Within r2SCAN meta-GGA, Ho4N2S3 in C2/m is found to have a distance to the next valence band of 0.67 eV.
Nb2Pt3S8 in Pbam was studied in r2SCAN meta-GGA, where its distance to the next valence band equals 0.00 eV.
H6KRhZn in P312 was studied in r2SCAN meta-GGA, where its distance to the next valence band equals 0.00 eV.
Within r2SCAN meta-GGA, K3O9U2Y in P-3m1 is found to have a distance to the next valence band of 0.03 eV.
BiS6Tl3Y2 in C2/m was studied in r2SCAN+rVV10, where its distance to the next valence band equals 0.96 eV.
Within r2SCAN+rVV10, AgBr5Rb4 in I4 is found to have a distance to the next valence band of 0.00 eV.
Within r2SCAN meta-GGA, La2GeO2S3 in Pnma is found to have a distance to the next valence band of 0.00 eV.
Rb6O2Se in C2/m was studied in r2SCAN+rVV10, where its distance to the next valence band equals 0.00 eV.
Within r2SCAN+rVV10, K2LaSmSe4 in P2/m is found to have a distance to the next valence band of 0.00 eV.
BeCa2N2 in I4/mmm was studied in r2SCAN meta-GGA, where its distance to the next valence band equals 0.00 eV.
Within r2SCAN meta-GGA, Sr3(BO3)As in P63/mmc is found to have a distance to the next valence band of 0.10 eV.
Within r2SCAN meta-GGA, anorthite (CAS2) in P-1 is found to have a distance to the next valence band of 0.00 eV.
C8H10Cl2O2Ru in P-1 was studied in r2SCAN+rVV10, where its distance to the next valence band equals 0.12 eV.
Al3BN4 in Cm was studied in r2SCAN meta-GGA, where its distance to the next valence band equals 0.01 eV.
Within r2SCAN meta-GGA, KHSiO3 in Cmce is found to have a distance to the next valence band of 0.00 eV.
AgBF6Rb2 in P1 was studied in r2SCAN meta-GGA, where its distance to the next valence band equals 0.67 eV.